Calculated properties

a mean-field microkinetic model on RPBE//rev-vdW-DF2 (worse than guessing on published processes) run on CoSi2 thermal ALD (surface: Si-terminated CoSi2(111), pulse 1: Co(iPr-dad)2, pulse 2: SiH3Cl), doses: 10 Pa for 2 s then 100 Pa for 10 s, with 5 s purges, iPr-dad: 1,4-diisopropyl-1,4-diazabutadiene (remark: this model missed its lab check; growth from the precursor alone may be false; the model has no sink for the precursor's carbon, so any that stays limits growth; no growth of CoSi2; that may be false, as this functional puts deposition too far uphill) finished: net Co gain per ALD cycle at a substrate temperature of 100 °C = 0.00 atoms/nm², net Si gain per ALD cycle at a substrate temperature of 100 °C = 0.00 atoms/nm², net Co gain per ALD cycle at a substrate temperature of 200 °C = 0.00 atoms/nm², net Si gain per ALD cycle at a substrate temperature of 200 °C = 0.00 atoms/nm², net Co gain per ALD cycle at a substrate temperature of 400 °C = 0.00 atoms/nm², net Si gain per ALD cycle at a substrate temperature of 400 °C = 0.00 atoms/nm²